PET-MAD-S 1.6 (machine-learned potential) predicts that the Ti-Cu-Al compound Ti2CuAl [P21/m] (-1.2% uniaxial strain along [100]) has a cell volume per atom of 15 A^3/atom.
LDA gives the Cu-Co-Al compound CuCo3Al2 [P4/mmm] a total magnetic moment per atom of 0.1 μB per atom.
PBEsol predicts that CuAg5As2S8 [C2] (at 2 GPa) has a cell volume per atom of 21 A^3/atom.
PBEsol predicts that Zn7Se5Te2 [R3m] has a cell volume per atom of 24 A^3/atom.
PET-OMat-S (machine-learned potential) gives the Pt-Ag-Cu-Al compound PtAgCu2Al6 [P3m1] (remark: without LO-TO splitting) a highest-frequency Γ mode without LO–TO splitting of 346 cm^-1.
HSE06 predicts that Sr2Ni2SnSi3 [Cm] (-1.5% uniaxial strain along [100]) has a calculated band-gap energy of 0.0 eV.
PET-OMat-S (machine-learned potential) predicts that Ti3Nb3Au2 [R32] has a cell volume per atom of 17 A^3/atom.
rVV10 predicts that C26H18N4Ni [Cmc21] (at 3 GPa) has a calculated minimum direct band gap of 1.160 eV.